monoclinic In2Ga2PAs3 [C2], V_Ga^{×}, relative to the pure elements, supercell of 32 atoms by MACE-MPA-0+D3(BJ) (machine-learned potential) → formation enthalpy 2.50 eV
hexagonal Mg3Y3Rh2Zn (10-10) [P-62m], t_film = 12.8 Å by WC (remark: doubtful: it includes the strain energy of another functional's geometry) → specific surface energy 1.40 J m-2
Pt2Se3Te [P21/m], sheet, 2 layers by r2SCAN+D3(BJ) → mean NN distance 2.536 Å, vertical distance between the top and bottom atoms 19.12 Å, mean interlayer distance 10.73 Å
CrF5 [Pbcm] by PBEsol+DMFT → maximum PM-phase persistent d-shell moment 1.012 Bohr magnetons, maximum short-time (τ = 0) d-shell moment 1.684 Bohr magnetons
tetragonal Ru4Pt3 (1 1 0) [I4/mmm], t_film = 5.7 Å by DFT (PBEsol) → specific surface energy 2.99 J m-2
Cs2RbScF6, (110) film, thickness ≈ 13 Å, indices referred to the ordered cell, Cl substituted for the outermost F by DFT (r2SCAN) → EA 1.95 eV
tetragonal In3Ga2Sb5 (1 0 0) [I-4m2], t_film = 4.5 Å by DFT (r2SCAN) → specific surface energy 0.40 J m-2
HgZnSn2Sb4 [I-4] by r2SCAN+SOC → formation energy from the elements -0.06 eV per atom
monoclinic NaO2Br [P21/c], V_Br^{×}, relative to the pure elements, supercell of 32 atoms by DFT (r2SCAN) → formation enthalpy 1.00 eV
Sr2ScBiO6 [P21/c] by r2SCAN+D3(BJ)-ATM → formation energy from the elements -2.73 eV per atom
rhombohedral Mg3Ga (10-11) [R-3m], t_film = 10.4 Å by MS-B86bl (remark: doubtful: the cells may differ in a second way, such as a distortion that only some of them made, so their differences needn't come from the stated change) → work function φ 3.63 eV
Hg5SeTe4 [Cm], (010) surface, 6.8 Å film by hybrid DFT (HSE06) → theoretical band gap 1.35 eV
tetragonal Cr3Si4 [I4/mmm], Al_Si (next to 6 Cr and 4 Si), site fraction 1/20 by MS-PBEl → density of states within about 0.4 eV of the Fermi energy 0.345 states/eV per atom
monoclinic PdCuP2O7 [C2], V_O^{×} (site 4 of 4), cell size N_atoms = 33 by DFT (PBEsol) (remark: not the ground state; doubtful) → total spin magnetic moment of the cell 2.988 Bohr magnetons
Mg3ZnAl3 [P63/m] by DFT (PBEsol) → theoretical band gap 0.00 eV
cubic LiCu2Si (1 1 0) [Fm-3m], t_film = 8.0 Å by DFT (r2SCAN) → theoretical band gap 0.00 eV
monoclinic SnZrBr6 [C2/m], sheet, 2-layer-thick film by r2SCAN+D3(BJ) (remark: doubtful) → conduction-band effective mass 0.78 mₑ
tetragonal Sc3ZrSn2 [P-4m2], Sc_Zr^{×}, relative to the pure elements, supercell of 24 atoms by vdW-DF-C09 (remark: doubtful: it includes the strain energy of another functional's geometry) → formation enthalpy -0.20 eV
orthorhombic LiSrBi (1 0 0) [Pnma], t_film = 4.0 Å by r2SCAN+D4 (remark: doubtful: the cells may differ in a second way, such as a distortion that only some of them made, so their differences needn't come from the stated change) → specific surface energy 0.60 J m-2
rhombohedral SrCa2Zn9 [R-3m] by PET-OMat-S (machine-learned potential) → formation energy from the elements -0.25 eV per atom
Sb2SeTe2, V_Sb^{×} (next to 2 Se and 4 Te) in a sheet, relative to the pure elements, supercell of 20 atoms by hybrid DFT (HSE06) (remark: doubtful: it includes the strain energy of another functional's geometry) → formation enthalpy 1.77 eV
triclinic V3W3Mo (1 0 0) [P-1], t_film = 9.2 Å by MVS → work function φ 4.06 eV
triclinic Mg3In2Sn3 [P-1], Bi_Sn (next to 4 In, 6 Mg and 2 Sn), site fraction 1/12 by PET-OMAD-S (machine-learned potential) → ΔE_sub 0.01 eV
Mg2Rh, (110) film, ~11 Å thick, outermost Mg replaced by In by DFT (PBEsol) → work function φ 4.49 eV
M-type LuTaO4 [C2/c], Fe substituting for Ta, 1 in 4 by DFT (PBEsol) → total spin magnetic moment of the cell 3 Bohr magnetons, maximum local spin moment 2.169 Bohr magnetons
monoclinic SrPt2InSb [P21/m] by rev-vdW-DF2 → density of states within about 0.2 eV of the Fermi energy 0.530 states/eV per atom
monoclinic MgYPd4SnPb [C2/m] by BEEF-vdW (remark: doubtful: it includes the strain energy of another functional's geometry) → ΔH_mix relative to MgYPd4Sn2 (R-3m) and MgYPd4Pb2 (R-3m) -2.229 meV/atom
rhombohedral K3Mn2O8 [R-3m], V_O^{×} (2-fold site), relative to the pure elements, supercell of 26 atoms by DFT-LDA (remark: doubtful: it includes the strain energy of another functional's geometry) → formation enthalpy 3.54 eV
monoclinic GeSiN2O (0 1 0) [Cc], t_film = 8.5 Å by MS1 → theoretical smallest valence-to-conduction band gap at the same k-point 2.880 eV
Ti6Pt7Al16 [Fm-3m], Pb substituting for Al (13-fold site), 1 in 16 by r2SCAN+SOC → density of states within about 0.4 eV of the Fermi energy 0.297 states/eV per atom
Ti5Sn3 [P63/mcm], Fe substituting for Sn, 1 in 12 by hybrid DFT (HSE06) → density of states within about 0.4 eV of the Fermi energy 0.524 states/eV per atom
orthorhombic TaNb5As3P3 [Imm2], V_Ta^{×}, relative to the pure elements, supercell of 48 atoms by vdW-DF2 (remark: doubtful: it includes the strain energy of another functional's geometry) → formation enthalpy 2.02 eV